DFT results

Within r²SCAN, the (001) surface of Pd8P [Pnma] is found to have a γ$_{surf}$ of 1.48 J/m². Within r2SCAN+rVV10, the (110) face of cuprite (dicopper oxide) is found to have a γ$_{surf}$ of 1.17 J/m².